DFT results

At the GGA-PBEsol level, NaAgB2S4 (I422) shows a formation energy per atom of -0.4 eV atom⁻¹.